Calculated properties

Task: estimate the ωB97X-D3(BJ) result for gaseous MgCp(SiH3) (name: (cyclopentadienyl)(silyl)magnesium).
Answer: net Hirshfeld charge on the Mg atom 0.46 e, Hirshfeld fragment charge of Cp -0.19 e and Hirshfeld charge of the silyl group -0.26 e

Q: What does ωB97X-D3(BJ) give for gaseous Mg(SiMe3)2⁻ (doublet, anion of: bis(trimethylsilyl)magnesium)?
A: The net Hirshfeld charge on the Mg atom is -0.05 e, the Hirshfeld charge on each trimethylsilyl ligand is -0.47 e, the Hirshfeld spin on Mg is 0.75 and the Hirshfeld spin population on each trimethylsilyl ligand is 0.13.